BaMg2Sb2 [No. 164], XPS Mg 2p signal, reference: magnesium, in space group 194 by r²SCAN => binding energy relative to the valence band maximum 49.93 eV, core-level binding energy shift 0.43 eV, core-level shift in the initial-state approximation -0.27 eV, BE shift due to core-hole screening 0.69 eV
delafossite CuLaO2, XPS O 1s signal by HSE => binding energy relative to the valence band maximum 527.34 eV
orthorhombic zirconium molybdate, XPS Mo 3d signal, reference: molybdenum, in space group 229 by r²SCAN => binding energy relative to the valence band maximum 229.66 eV, core-level binding energy shift 1.76 eV, core-level shift in the initial-state approximation -0.37 eV, BE shift due to core-hole screening 2.12 eV
monoclinic yttrium oxytungstate, XPS O 1s signal by HSE => binding energy relative to the valence band maximum 526.32 eV
As4SiSnZn2 [No. 82], XPS Zn 2p signal, reference: zinc, in space group 194 by r²SCAN => binding energy relative to the valence band maximum 1021.42 eV, core-level binding energy shift -0.38 eV, core-level shift in the initial-state approximation -1.00 eV, BE shift due to core-hole screening 0.61 eV
sulvanite-type copper vanadium telluride [No. 215], XPS V 2p signal, reference: vanadium, in space group 229 by r²SCAN => binding energy relative to the valence band maximum 513.38 eV, core-level binding energy shift 1.28 eV, core-level shift in the initial-state approximation 1.03 eV, BE shift due to core-hole screening 0.26 eV
Cu2MgO3 [No. 59], XPS Cu 2p3/2 signal by HSE => binding energy relative to the valence band maximum 929.19 eV
BaCuScSe3 [No. 63], XPS Cu 2p3/2 signal by HSE => binding energy relative to the valence band maximum 929.84 eV
BaN10Si7 [No. 7], XPS Ba 3d5/2 signal by HSE => binding energy relative to the valence band maximum 774.83 eV
InAlSb2 [I-42d], In 3d5/2 core level by HSE => binding energy relative to the valence band maximum 441.40 eV
GaGd3O6 [No. 36], XPS O 1s signal by HSE => binding energy relative to the valence band maximum 526.35 eV
BaK2MnO8V2 [No. 164], XPS V 2p3/2 signal by HSE => binding energy relative to the valence band maximum 514.50 eV
Fe2RbTe3 [No. 63], XPS Te 3d signal, reference: NiTe2, in space group 164 by r²SCAN => binding energy relative to the valence band maximum 572.00 eV, core-level binding energy shift -0.62 eV, core-level shift in the initial-state approximation -1.33 eV, BE shift due to core-hole screening 0.71 eV
Cd3Te4Zn [No. 215], XPS Zn 2p3/2 signal by HSE => binding energy relative to the valence band maximum 1018.63 eV
baddeleyite-type tantalum oxynitride, XPS Ta 4f7/2 signal by HSE => binding energy relative to the valence band maximum 23.01 eV
Mo2O12Y5 [No. 12], XPS Y 3d5/2 signal by HSE => binding energy relative to the valence band maximum 155.44 eV
sulfur trioxide (SO3) [No. 14], XPS O 1s signal by HSE => binding energy relative to the valence band maximum 528.44 eV
Cu2Ga2SSe3 [No. 5], XPS Cu 2p signal, reference: copper, in space group 225 by r²SCAN => binding energy relative to the valence band maximum 932.39 eV, core-level binding energy shift -0.31 eV, core-level shift in the initial-state approximation -1.35 eV, BE shift due to core-hole screening 1.04 eV
orthorhombic CuGeO3 [Pmma], O 1s core level, reference: IrO2, in space group 136 by r²SCAN => binding energy relative to the valence band maximum 529.84 eV, core-level binding energy shift -0.16 eV, core-level shift in the initial-state approximation -1.86 eV, BE shift due to core-hole screening 1.70 eV
orthorhombic barium metasilicate, XPS O 1s signal by HSE => binding energy relative to the valence band maximum 527.14 eV
Ruddlesden-Popper strontium orthotitanate [No. 139], XPS Ti 2p signal, reference: titanium, in space group 194 by r²SCAN => binding energy relative to the valence band maximum 455.25 eV, core-level binding energy shift 1.45 eV, core-level shift in the initial-state approximation -0.46 eV, BE shift due to core-hole screening 1.92 eV
Ba3BiN [No. 194], XPS Bi 4f signal, reference: bismuth, in space group 166 by r²SCAN => binding energy relative to the valence band maximum 155.67 eV, core-level binding energy shift -1.33 eV, core-level shift in the initial-state approximation -1.58 eV, BE shift due to core-hole screening 0.24 eV
BiO19Ta7 [No. 188], XPS Ta 4f signal, reference: tantalum, in space group 229 by r²SCAN => binding energy relative to the valence band maximum 23.65 eV, core-level binding energy shift 2.05 eV, core-level shift in the initial-state approximation 0.40 eV, BE shift due to core-hole screening 1.65 eV
CaCu2O3 [No. 59], XPS Ca 2p3/2 signal by HSE => binding energy relative to the valence band maximum 342.97 eV
tantalum oxyphosphate (TaO(PO4)) [No. 62], XPS P 2p signal, reference: CoP, in space group 62 by r²SCAN => binding energy relative to the valence band maximum 131.34 eV, core-level binding energy shift 1.84 eV, core-level shift in the initial-state approximation -0.73 eV, BE shift due to core-hole screening 2.57 eV
GeSi3 [No. 115], XPS Si 2p3/2 signal by HSE => binding energy relative to the valence band maximum 99.01 eV
tungsten trioxide (WO3) [No. 14], XPS O 1s signal, reference: IrO2, in space group 136 by r²SCAN => binding energy relative to the valence band maximum 528.17 eV, core-level binding energy shift -1.83 eV, core-level shift in the initial-state approximation -2.97 eV, BE shift due to core-hole screening 1.15 eV
In6WO12 [R-3], In 3d5/2 core level by HSE => binding energy relative to the valence band maximum 439.14 eV
tin tungstate (SnWO4) [No. 52], XPS W 4f signal, reference: tungsten, in space group 229 by r²SCAN => binding energy relative to the valence band maximum 33.89 eV, core-level binding energy shift 2.49 eV, core-level shift in the initial-state approximation 1.52 eV, BE shift due to core-hole screening 0.97 eV
strontium pyrotantalate (Sr2Ta2O7) [No. 63], XPS Sr 3d signal, reference: strontium, in space group 225 by r²SCAN => binding energy relative to the valence band maximum 131.28 eV, core-level binding energy shift -2.92 eV, core-level shift in the initial-state approximation -4.69 eV, BE shift due to core-hole screening 1.77 eV
MgV2O4 [I41/a], V 2p3/2 core level by HSE => binding energy relative to the valence band maximum 511.13 eV
ilmenite-type ZnSnO3 [R-3], O 1s core level by HSE => binding energy relative to the valence band maximum 526.62 eV